Calculated properties

amorphous InGaZnO_x (In/Ga/Zn molar ratio 4/2/3), O atom (bonded to 2 In, 1 Ga and 1 Zn; 3.28 Å from the defect) at interstitial H (charge -1; as a hydroxyl; nearest metals In at 2.3 Å, Zn at 2.5 Å, In at 2.6 Å, Zn at 2.8 Å and In at 2.9 Å) by HSE06 on r2SCAN geometries (remark: such values missed their lab check; a learned potential made the glass; metals trap two of the electrons, and in HSE06 such forms are almost never as stable as charge +1; includes a lasting rearrangement of the glass; the sign means little, as η is near 1) → C_Q(¹⁷O) -2.22 MHz
low-density non-crystalline InGaZnO4 (mass density 5.53 g/cm³), O atom (bonded to 2 Ga and 1 Zn; 2.66 Å from the defect) at an O vacancy (charge 0; the missing O was bonded to 2 Ga and 2 Zn; nearest metals Ga at 1.2 Å, Zn at 1.8 Å, Zn at 1.9 Å, Ga at 2.6 Å and Ga at 2.9 Å) by LAK on r2SCAN geometries (remark: such values missed their lab check; a learned potential made the glass) → C_Q(¹⁷O) 4.68 MHz
amorphous InGaZnO_x (In/Ga/Zn molar ratio 2/1/1), O atom (bonded to 1 In and 3 Zn; to 1 In and 4 Zn without the defect; 3.70 Å from the defect) at interstitial H (charge -1; as a hydroxyl; nearest metals In at 2.5 Å, Zn at 2.6 Å, Ga at 2.6 Å, In at 2.6 Å and In at 3.0 Å) by LAK on r2SCAN geometries (remark: such values missed their lab check; a learned potential made the glass; it may ionize in a larger cell; metals trap two of the electrons, and in HSE06 such forms are almost never as stable as charge +1; includes a lasting rearrangement of the glass) → C_Q(¹⁷O) 1.82 MHz
amorphous Ga-Zn mixed oxide with a molar Ga-to-Zn ratio of 5:1, O atom (bonded to 3 Ga at 1.84 to 1.88 Å) (the higher in coupling of 2 such), pristine structure from quench run 1 by DFT (r2SCAN) (remark: such values missed their lab check; a learned potential made the glass) → C_Q(¹⁷O) 6.28 MHz, electric field gradient asymmetry parameter 0.18
amorphous InGaZnO_x (In/Ga/Zn molar ratio 1/1/4), O atom (bonded to 1 Ga and 2 Zn; 1.90 Å from the defect) at interstitial H (charge +1; as a hydroxyl; nearest metals Zn at 2.5 Å, Zn at 2.5 Å, Zn at 2.6 Å, Zn at 2.7 Å and Ga at 3.2 Å) by LAK on r2SCAN geometries (remark: such values missed their lab check; a learned potential made the glass) → C_Q(¹⁷O) 2.64 MHz
amorphous Ga-Zn mixed oxide with a molar Ga-to-Zn ratio of 1:2, O atom (bonded to 3 Ga at 1.87 to 1.94 Å), pristine structure from quench run 1 by r2SCAN with semicore states (remark: such values missed their lab check; a learned potential made the glass) → C_Q(¹⁷O) 4.33 MHz
amorphous In-Ga-Zn oxide (In:Ga:Zn = 1:3:2), O atom (bonded to 1 In, 1 Ga and 2 Zn; 2.75 Å from the defect) at interstitial H (charge -1; as a hydroxyl; nearest metals Zn at 2.4 Å, Zn at 2.5 Å, Zn at 2.8 Å, In at 2.9 Å and Ga at 2.9 Å) by DFT (r2SCAN) (remark: such values missed their lab check; a learned potential made the glass; metals trap two of the electrons, and in HSE06 such forms are almost never as stable as charge +1) → C_Q(¹⁷O) -2.67 MHz, electric field gradient asymmetry parameter 0.64
amorphous In-Ga mixed oxide with a molar In-to-Ga ratio of 2:1, O atom (bonded to 1 In and 3 Ga at 1.96 to 2.28 Å), pristine structure from quench run 1 by DFT (r2SCAN) (remark: such values missed their lab check; a learned potential made the glass; the sign means little, as η is near 1) → C_Q(¹⁷O) -1.87 MHz, electric field gradient asymmetry parameter 0.91